When tetragonal SiS2 (I-42d) is calculated with r²SCAN+D3(BJ), the min. optical phonon freq. at Γ (imag. as negative) is 131.2 cm⁻¹, the direction-averaged lattice contribution to the thermal conductivity at 300 K is 14.95 W/mK, the 300 K lattice thermal conductivity (LTC) transverse to the c axis is 13.18 W/mK, the lattice thermal conductivity parallel to c (300 K) is 18.50 W/mK and the isotopically pure lattice thermal conductivity κ_pure at 300 K, averaged over x, y and z is 15.24 W/mK.
We ran PET-OMat-S (machine-learned potential) on TiAgIn (P63/mmc) and found that its heat of formation is -0.03 eV/atom.